Ag2MgGaF7 (Imma), (013) surface, ending in 2 F over F and F, from the bulk band edges by DFT-HSE06 → ionization energy 7.95 eV
CdZnSe₂ (001) surface (No. 115), top layer a half-occupied layer of Zn, then Se, from the bulk band edges by DFT-HSE06 → ionization energy 5.97 eV
double perovskite Sr₂YTaO₆ (010) surface, top layer O, then O and SrO, from the bulk band edges by DFT-HSE06 → ionization energy 7.15 eV
Cs₃InP₂ (110) surface (No. 2), top layer Cs, then Cs and 2 Cs, from the bulk band edges by r2SCAN+rVV10 → ionization energy 1.84 eV
Sr₆BiFe(BO₃)₆ (31-42) surface (No. 148), top layer 2 O, then O, from the bulk band edges by r2SCAN+U → ionization energy 5.45 eV
Ni₂Ge(BO₃)₂ (01-15) surface (No. 148), top layer O, then NiBO₂, from the bulk band edges by DFT-HSE06 → ionization energy 6.22 eV
B2 CsCl (321) surface, top layer a half-occupied layer of CsCl, then CsCl, from the bulk band edges by r2SCAN+rVV10 → ionization energy 5.99 eV; vs experiment: CsCl (Pm-3m): ionisation energy 7.71 eV (photoelectric threshold)
MgCd4Te5 (I-4m2), (001) surface, ending in half a plane of Cd over Te, Cd, Te and Mg, from the bulk band edges by r2SCAN+rVV10 → ionization energy 5.40 eV